Compound; System; Theory; Remark; Result
a-SiO2 with free OH at 1.4 per nm²; reaction Si* + NbCl5(g) → [1 Nb in Si's place, with 1 Cl adsorbed]* + SiCl4(g) at a top Si atom (originally bonded to 4 O), 1.45 nm² supercell; rev-vdW-DF2//r2SCAN+rVV10; "not checked against measurements; a state may be metastable; one patch of a glass that a learned potential made; the site is in a strained three-membered ring; the surface is metastable, as it has a lower form"; ΔE_conv 0.01 eV
an extra Ru atom in amorphous GeSe; Fermi level at mid-gap; r2SCAN; "not checked against measurements; a learned potential made the glass"; energetically favoured charge state 0.00 e